{"compound": "YGaN2", "space_group": "P3m1", "system": "-3% biaxial strain in the (0001) plane, other dimensions held", "method": "DFT (PBEsol)", "hole mass (harmonic mean over directions) [m_e]": 1.939, "energy relative to the unstrained cell [meV/atom]": 25.67, "mean in-plane stress, positive in tension [GPa]": -9.519}
{"compound": "trigonal ZnHg2S3", "space_group": "P3m1", "method": "r2SCAN meta-GGA", "hole mass (harmonic mean over directions) [m_e]": 0.147}
{"compound": "TiSi3C4", "space_group": "P-4m2", "system": "+2% biaxial strain in the (001) plane", "method": "DFT (PBEsol)", "remark": "doubtful", "hole mass (harmonic mean over directions) [m_e]": 0.682}
{"compound": "cubic Li8Te3O", "space_group": "Pm-3m", "method": "DFT (PBE)", "hole mass (harmonic mean over directions) [m_e]": 0.639, "highest zone-centre vibration of the computed cell [cm⁻¹]": 478.6}